stack of monoclinic HfO2(010) between TiN(001) electrodes, int. 2 by PBEsol (remark: one small model of the interface; the same calculation in HSE06 failed its lab check on electron barriers) → hole barrier from the Fermi level to the oxide's VBM 3.37 eV